Computed values

tetragonal LiFeF<sub>4</sub> (I4<sub>1</sub>/amd, No. 141) was studied in DFT-PBE (remark: not the ground state), where its net magnetic moment equals 0.83 μB per atom. MnP-type FeP (Pnma, No. 62) (+1% equibiaxial strain in (010)) was studied in vdW-DF-C09, where its net magnetic moment equals 0.00 μB per atom.